r²SCAN gives LaYAlSi in No. 38 a heat of formation of -0.67 eV/atom.

r²SCAN predicts that LaNiAuAl2 in No. 129 has a heat of formation of -0.69 eV/atom.

r²SCAN predicts that Y2Rh4AlGe3 in P-4m2 has a heat of formation of -0.96 eV/atom.

r2SCAN+rVV10 predicts that CsPdPaTe3 in No. 11 has a heat of formation of -1.02 eV/atom.

r²SCAN predicts that Ag4Au4Bi in No. 139 has a heat of formation of 0.01 eV/atom.

r2SCAN+U gives Cs2AgPuBr6 in No. 12 a heat of formation of -1.76 eV/atom.

r²SCAN gives TaFeIrZn in No. 216 a heat of formation of -0.32 eV/atom.

r2SCAN+rVV10 predicts that C5H5BF4KNO in No. 57 has a heat of formation of -1.11 eV/atom.